| Compound | Space group | Case | Method | Result |
|---|---|---|---|---|
| Pd$_2$TeSe$_6$ | R-3, #148 | wavelength: 633, thickness: 10 | r2SCAN | average 400–700 nm optical absorption per particle volume for a small spherical nanoparticle in water 11.4 μm² per μm³; average 700–1350 nm optical absorption per particle volume for a small spherical nanoparticle in water 2.5 μm² per μm³; ⟨ε$_2$^inter⟩ (λ = 800–2500 nm) 74.9 |
| ZrTi$_2$Hg | P4$_2$/mmc, #131 | wavelength: 633, thickness: 10 | PBEsol | average 400–700 nm optical absorption per particle volume for a small spherical nanoparticle in water 18.1 μm² per μm³; average 700–1350 nm optical absorption per particle volume for a small spherical nanoparticle in water 3.4 μm² per μm³; ⟨ε$_2$^inter⟩ (λ = 800–2500 nm) 66.5 |
| BaSrNb$_2$O$_6$ | Fm-3m, #225 | wavelength: 633, thickness: 10 | PBEsol | average 400–700 nm optical absorption per particle volume for a small spherical nanoparticle in water 9.2 μm² per μm³; average 700–1350 nm optical absorption per particle volume for a small spherical nanoparticle in water 49.2 μm² per μm³; ⟨ε$_2$^inter⟩ (λ = 800–2500 nm) 0.3 |
| Sr7NiGe | P-6m2 | wavelength: 633, thickness: 10 | PBEsol | average 400–700 nm optical absorption per particle volume for a small spherical nanoparticle in water 57.2 μm² per μm³; average 700–1350 nm optical absorption per particle volume for a small spherical nanoparticle in water 8.5 μm² per μm³; ⟨ε$_2$^inter⟩ (λ = 800–2500 nm) 27.5 |
| Y5Ru2Ge | I4/mcm | wavelength: 633, thickness: 10 | PBEsol | average 400–700 nm optical absorption per particle volume for a small spherical nanoparticle in water 14.3 μm² per μm³; average 700–1350 nm optical absorption per particle volume for a small spherical nanoparticle in water 4.3 μm² per μm³; ⟨ε$_2$^inter⟩ (λ = 800–2500 nm) 41.4 |
| TiRhAs | Pnma, #62 | - | r2SCAN | average 400–700 nm optical absorption per particle volume for a small spherical nanoparticle in water 12.5 μm² per μm³ |
| BaMgSn | P4/nmm, #129 | - | r2SCAN | average 400–700 nm optical absorption per particle volume for a small spherical nanoparticle in water 11.5 μm² per μm³ |
| ScSn$_3$ | Cmcm, #63 | wavelength: 633, thickness: 10 | PBEsol | average 400–700 nm optical absorption per particle volume for a small spherical nanoparticle in water 11.9 μm² per μm³; average 700–1350 nm optical absorption per particle volume for a small spherical nanoparticle in water 2.9 μm² per μm³; ⟨ε$_2$^inter⟩ (λ = 800–2500 nm) 62.7 |
| AgSn5Sb3P | R3m | wavelength: 633, thickness: 10 | r2SCAN | average 400–700 nm optical absorption per particle volume for a small spherical nanoparticle in water 6.7 μm² per μm³; average 700–1350 nm optical absorption per particle volume for a small spherical nanoparticle in water 2.0 μm² per μm³; ⟨ε$_2$^inter⟩ (λ = 800–2500 nm) 87.8 |
| MgRh$_6$P$_4$ | P-6m2, #187 | - | r2SCAN | average 400–700 nm optical absorption per particle volume for a small spherical nanoparticle in water 11.8 μm² per μm³ |